Calculated properties

Q: What does r2SCAN+rVV10 give for monolayer WSe2 with an adsorbed Mo_6 cluster (most stable cluster geometry obtained, surface reaction not included) (remark: this method missed its lab check; rests on an intact structure that is metastable against reacting with the surface)?
A: The E_4 + E_2 − E_N (adsorbed clusters, N the total number of atoms) is 4.80 eV.

Q: What does r2SCAN+rVV10 give for monolayer MoSe2 with an adsorbed Ru_6 cluster (most stable cluster geometry obtained, surface reaction not included) (remark: this method missed its lab check; rests on an intact structure that is metastable against reacting with the surface; the program warned about an electronic state; its magnetic state differs between methods)?
A: The E_4 + E_2 − E_N (adsorbed clusters, N the total number of atoms) is 3.66 eV.